{"compound": "Fe3O2(PO4)2", "space_group": "P21/c", "method": "r2SCAN+U", "largest spin moment within a sphere [μB]": 3.92, "mean spin splitting in the top 1 eV of filled states [eV]": 0.016, "mean spin splitting in the bottom 1 eV of empty states [eV]": 0.007, "best other order less best altermagnet [meV per magnetic atom]": 0.3}
{"compound": "CeGdSe4S2", "space_group": "Amm2", "method": "r2SCAN+rVV10", "net moment [μB per atom]": 0.95}
{"compound": "Sr7Ir4O19", "space_group": "P-1", "method": "r2SCAN shifted to the HSE06 gap", "calculated onset above band gap [eV]": 0.03, "onset of direct absorption at 10 per μm [eV]": 1.97, "direct absorption at 589 nm [per μm]": 16, "efficiency of an ideal solar cell 0.5 μm thick by direct absorption [%]": 24.1}
{"compound": "La3BC2F2", "space_group": "Pnma", "method": "HSE06", "calculated band gap [eV]": 0.00}
{"compound": "Na2ZnF5", "space_group": "Immm", "method": "r²SCAN", "wavelength (dip in reflectance) [nm]": 560, "reflectance (dip in reflectance) [%]": 3}
{"compound": "UAt4", "space_group": "C2/m", "method": "r2SCAN+rVV10", "sizes of spin moments (with spin-orbit coupling, U) [μB]": 2.08}
{"compound": "MgZnRhO4", "space_group": "Imma", "method": "r²SCAN", "net moment [μB per atom]": 0.00}
{"compound": "Rb2Co2PtS4", "space_group": "Fmmm", "method": "r2SCAN shifted to the HSE06 gap", "calculated onset above band gap [eV]": 0.17, "onset of direct absorption at 10 per μm [eV]": 2.64, "direct absorption at 589 nm [per μm]": 0.00, "efficiency of an ideal solar cell 0.5 μm thick by direct absorption [%]": 15.7}